{"compound": "BiOAt", "space_group": "R-3m", "method": "r2SCAN+rVV10", "E_f [eV per atom]": -0.86}
{"compound": "Pr₄O₄TeSe", "space_group": "P4/mmm", "method": "r2SCAN meta-GGA", "E_f [eV per atom]": -3.18}
{"compound": "TaPtGe", "space_group": "Pnma", "method": "r2SCAN meta-GGA", "E_f [eV per atom]": -0.44}
{"compound": "ZrMoTc₂", "space_group": "P4/mmm", "method": "r2SCAN meta-GGA", "E_f [eV per atom]": -0.25}